Computed values

Ca2NiIr4Ge3 (space group P-4m2) by r2SCAN → elastic constant C$_{11}$ 217 GPa, elastic constant C$_{12}$ 103 GPa, elastic constant C$_{13}$ 135 GPa, elastic constant C$_{33}$ 226 GPa, elastic constant C$_{44}$ 50.6 GPa, elastic constant C$_{66}$ 67.8 GPa
Sc3O3(PO4) (space group R3m) by HSE06 → calculated direct gap E$_{g}$^dir 6.90 eV, calculated band gap in the presence of spin-orbit coupling 6.63 eV
Ho-Rh-Zn compound HoRhZn (space group No. 62) by r2SCAN → elastic constant C$_{44}$ 52.3 GPa, elastic constant C$_{55}$ 33.2 GPa, elastic constant C$_{66}$ 31.7 GPa
Zr-Ir-Pt compound Zr$_{4}$IrPt (space group No. 124) by r2SCAN → intraband plasma frequency 2.52 eV, root-mean-square Fermi velocity 2.17 ×10⁵ m/s, bulk resistivity × electron mean free path 18.5 ×10⁻¹⁶ Ω m², ħω_p,min 2.44 eV, ħω_p (max) 2.68 eV, product of bulk resistivity and mean free path (ρ$_{0λ}$) along the optimal axis 17.8 ×10⁻¹⁶ Ω m²
Sc-Ag-Al compound ScAgAl (space group No. 194) by r2SCAN → Sc 3d contribution to N(E$_{F}$) in states per eV per Sc atom 1.13, Ag 4d contribution to N(E$_{F}$) in states per eV per Ag atom 0.10, Al 3p contribution to N(E$_{F}$) in states per eV per Al atom 0.40
potassium vanadium sulfide (KVS$_{2}$) (space group No. 15) by r2SCAN+rVV10 → 3p-projected electron count per K site in the occupied bands 6.0, K 3p-band center vs. VBM (occupied states) -14.63 eV, 3d-projected electron count per V site in the occupied bands 3.8, V 3d-band center vs. VBM (occupied states) -2.32 eV, 3p-projected electron count per S site in the occupied bands 4.8, S 3p-band center vs. VBM (occupied states) -3.57 eV
rubidium titanium telluride (RbTiTe$_{2}$) (space group No. 15) by r2SCAN+rVV10 shifted to the HSE06 gap → refractive index for 589 nm light polarised at an angle of 4° to the b-axis 2.41, n(589 nm) nearly ⊥ bc 2.49, RI at 589 nm (4° from the c axis) 3.21
Sn3MoF9 (space group Cc) by r2SCAN+U → B/G 1.66, longitudinal sound velocity 2.55 km s⁻¹, shear-wave speed c$_{s}$ 1.47 km s⁻¹, Debye-averaged speed of sound 1.64 km s⁻¹, Debye temperature (Θ$_{D}$) 180 K, amorphous limit of the lattice thermal conductivity 0.42 W/m·K
La$_{2}$PS (space group No. 123) by r2SCAN+rVV10 → elastic constant C$_{11}$ 143 GPa, elastic constant C$_{12}$ 78.6 GPa, elastic constant C$_{13}$ 26.5 GPa, elastic constant C$_{33}$ 202 GPa, elastic constant C$_{44}$ 32.5 GPa, elastic constant C$_{66}$ 84.4 GPa
sodium iron fluoride (Na$_{2}$FeF$_{6}$) (space group No. 139) by r2SCAN+U → ΔH$_{f}$ -2.50 eV atom⁻¹
V-Co-Rh compound V$_{2}$CoRh$_{3}$ (space group No. 65) by r2SCAN → 3d-projected electron count per V site in the occupied bands 3.8, V 3d-band center vs. E$_{F}$ (occupied states) -2.43 eV, 3d-projected electron count per Co site in the occupied bands 7.7, Co 3d-band center vs. E$_{F}$ (occupied states) -2.59 eV, 4d-projected electron count per Rh site in the occupied bands 8.3, Rh 4d-band center vs. E$_{F}$ (occupied states) -3.32 eV
La8As4Se3S (space group R-3m) by r2SCAN+rVV10 (remark: metallic, and in good metals electrons carry most of the heat) → electronic part of the thermal conductivity (WF law, r2SCAN, 300 K) 35 W/m·K, B/G 1.76, longitudinal sound velocity 4.63 km s⁻¹, shear-wave speed c$_{s}$ 2.63 km s⁻¹, Debye-averaged speed of sound 2.93 km s⁻¹, Debye temperature (Θ$_{D}$) 285 K, amorphous limit of the lattice thermal conductivity 0.59 W/m·K
RbLi2MoBr8 (space group P-1) by HSE06 → maximum absolute local magnetic moment on Mo (atomic-sphere integration) 0.98 μB, maximum absolute local magnetic moment on Br (atomic-sphere integration) 0.12 μB
palladium zirconium fluoride (PdZrF$_{6}$) (space group No. 148) by r2SCAN → average Bader volume of Pd 14.9 Å³, average Bader volume of Zr 9.9 Å³, average Bader volume of F 16.0 Å³
KCmGeSe$_{4}$ (space group No. 4) by r2SCAN+rVV10 → ΔH$_{f}$ -1.27 eV atom⁻¹
strontium gallium germanide (Sr$_{3}$Ga$_{4}$Ge$_{2}$) (space group No. 12) by r2SCAN → real part of the dielectric function at 633 nm 15, imaginary part of the relative permittivity at 633 nm 15
MnAl2Se3S (space group P1) by r2SCAN → S 3p-band center vs. VBM (occupied states) -2.73 eV
Ti$_{3}$SiC$_{2}$ MAX phase by r2SCAN → V$_{zz}$ at the Si nucleus -8.48 ×10²¹ V/m², Si-site field-gradient asymmetry parameter 0.00, V$_{zz}$ at the C nucleus 0.33 ×10²¹ V/m², C-site field-gradient asymmetry parameter 0.00
Ba-Au-Zn compound Ba$_{2}$Au$_{3}$Zn (space group No. 69) by r2SCAN → electronic density of states N(E$_{F}$) with SO coupling 0.62 per eV per atom
barium yttrium telluride (Ba$_{3}$Y$_{4}$Te$_{8}$) (space group No. 12) by HSE06 → calculated energy band gap 0.00 eV
Sr$_{2}$NpO$_{2}$N$_{2}$ (space group No. 139) by r2SCAN shifted to the HSE06 gap → ordinary index n$_{o}$ at 589 nm (E ⊥ c) 2.89, n$_{c}$(589 nm) 2.34
PrSbO$_{4}$ (space group No. 14) by r2SCAN → ΔH$_{f}$ -2.53 eV atom⁻¹
B2 GdCd by r2SCAN → volume magnetization μ$_{0M}$ 1.73 T, spin polarization P at the Fermi energy 0.0 %
LiPdIO$_{6}$ (space group No. 163) by r2SCAN → V$_{zz}$ at the Li nucleus -0.025 ×10²¹ V/m², Li-site field-gradient asymmetry parameter 0.00, Li NQCC (absolute value) 0.024 MHz, highest zero-field quadrupole resonance frequency of the Li nuclei 0.012 MHz, V$_{zz}$ at the I nucleus 6.24 ×10²¹ V/m², I-site field-gradient asymmetry parameter 0.00
NiAu2GaO4 (space group P-3m1) by r2SCAN+U → net magnetization 0.00 μB/atom
potassium thallium cobalt oxide (K$_{3}$Tl$_{3}$CoO$_{8}$) (space group No. 166) by HSE06 → calculated energy band gap 1.78 eV
Ba-Sr-Au compound Ba$_{12}$SrAu$_{5}$ (space group No. 71) by r2SCAN → calculated band gap in the presence of spin-orbit coupling 0.00 eV
calcium lanthanum cobalt oxide (CaLa$_{2}$CoO$_{6}$) (space group No. 14) by r2SCAN+U → m$_{e}$* 14.00 m_0
Fe-Co-Pt compound Fe$_{5}$CoPt$_{2}$ (space group No. 139) by r2SCAN → average interband ε₂ between 800 and 2500 nm 34
La2AuZn16 (space group R3m) by r2SCAN → average QTAIM charge of La 1.41 e, average QTAIM charge of Au -0.96 e, average QTAIM charge of Zn -0.12 e
Pd-Pt-Sn compound PdPt$_{6}$Sn (space group No. 123) by r2SCAN → DOS(E$_{F}$) 1.03 per eV per atom
Zr3RhC (space group Cmcm) by r2SCAN → shear modulus 58.0 GPa, Young modulus 155 GPa, Poisson's ratio 0.34, mass density 7.44 g cm⁻³, bulk modulus 157 GPa, Ranganathan–Ostoja-Starzewski anisotropy index 0.53